Formula, System, Method, Remark, Harmonic vibrational frequency [cm^-1], Harmonic wavenumber with deuterium substituted for hydrogen [cm^-1]
α-cristobalite SiO2(101) with 4.9 single silanols per nm², "band of the Hf-O stretch of OH bonded to Hf (mixed with the Hf-O stretch of O bonded to Hf and Ti; Hf-O stretch of OH bonded to Hf and Ti; one mode per cell) at the reacting site after the step Hf-O-H* + TiCl4 → Hf-O-TiCl3* + HCl (earlier: HfCl4 binds at O-H and loses Cl as HCl, then H2O replaces the grafted group's Cl with OH, releasing HCl (three times)), 1.6 nm² cell", r2SCAN+rVV10, "such values missed their lab check in r2SCAN+rVV10; the product may have lower forms; less sure, as it couples to atoms that were held", 634, 621